At the r2SCAN+rVV10 level, a neutral S atom on Si's site in bromine-covered silicon (001) 2×1 surface (cell cross-section 2.36 nm² parallel to the surface) (remark: this method missed its lab check) shows an E_seg, 9th → 3rd layer, between dimer rows (negative if favorable) of 0.14 eV, a ΔE_seg (L9 → L4, trough site between dimer rows), <0 favourable of 0.04 eV, a segregation energy from the ninth to the fourth atomic layer (under a dimer row), negative if favourable of -0.11 eV, a ΔE(9→6), negative when favorable of -0.01 eV and an energy of segregation from the ninth to the first atomic layer, with the Br of that site evolved as ½ Br2 gas, negative when favourable of -0.03 eV.